Calculated properties

Hf2Si2O5N2 in non-crystalline form, reaction Si-N + H2 → Si-H + H-N of one molecule with one Si-N bond, at one 1.69 Å bond picked as typical, with the attacked Si bonded to 2 O and 2 N, and the leaving N to 3 Si at angles of 120° and 151° to the bond | PBE0-D3(BJ) on r²SCAN+rVV10 geometries (remark: a learned potential made the glass) | calculated Eg(Γ) before the molecule arrives: 4.85 eV | calculated supercell band gap at Γ with the unreacted molecule nearby: 4.85 eV